CoAl-on-CoAl(110) thermal ALD (Al/Co-terminated starting surface, CoCl2 pulse, then AlCl3 pulse, then H2 pulse), doses: 10 Pa for 2 s then 100 Pa for 10 s then 100 Pa for 10 s, with 5 s purges
functional: a mean-field microkinetic model on optB88-vdW//rev-vdW-DF2 (worse than guessing on published processes)
remark: this model missed its lab check; growth from the precursor alone may be false; saturation is unsure, as dense layers rebuild the surface; self-limited growth, off the film's composition
net Al deposition per ALD cycle at 300 °C: 0.00 atoms/nm²
net Co deposition per ALD cycle at 300 °C: 1.4 atoms/nm²

thermal ALD of CuAl2 on Al-terminated θ-CuAl2(001) from Cu(hfac)2, then AlI3, then H2, doses: 10 Pa for 2 s then 100 Pa for 10 s then 100 Pa for 10 s, with 5 s purges, hfac: hexafluoroacetylacetonate
functional: a mean-field microkinetic model on RPBE//rev-vdW-DF2 (worse than guessing on published processes)
remark: this model missed its lab check; the precursor already loosens a ligand as it lands; the model has no sink for the precursor's carbon, so any that stays limits growth; saturation is unsure, as dense layers rebuild the surface; no growth of CuAl2, with solid AlF3 favoured; that may be false, as this functional puts deposition too far uphill; not yet steady
net Al deposition per ALD cycle at 300 °C: -0.056 atoms/nm²
net Cu deposition per ALD cycle at 300 °C: -0.028 atoms/nm²

thermal ALD of NiAl on Al/Ni-terminated NiAl(110) from NiCl2, then Al(N(CH3)2)3, then H2, doses: 10 Pa for 2 s then 100 Pa for 10 s then 100 Pa for 10 s, with 5 s purges
functional: a mean-field microkinetic model on rev-vdW-DF2 (worse than guessing on published processes)
remark: this model missed its lab check; growth from the precursor alone may be false; self-limited growth; the amount may depend on the film's assumed reach; growth may be false, as a reactant would probably just condense
net Al deposition per ALD cycle at 200 °C: 10 atoms/nm²
net Ni deposition per ALD cycle at 200 °C: 7.2 atoms/nm²

thermal ALD cycle RuF5 → purge → Al(CH3)2Cl → purge → H2 → purge for RuAl on the Al-terminated (100) surface of RuAl, doses: 10 Pa for 2 s then 100 Pa for 10 s then 100 Pa for 10 s, with 5 s purges
functional: a mean-field microkinetic model on RPBE//rev-vdW-DF2 (worse than guessing on published processes)
remark: this model missed its lab check; saturation is unsure, as dense layers rebuild the surface; no growth of RuAl; that may be false, as this functional puts deposition too far uphill; the co-reactant alone keeps depositing its own metal
net Al deposition per ALD cycle at 400 °C: -0.053 atoms/nm²
net Ru deposition per ALD cycle at 400 °C: -0.052 atoms/nm²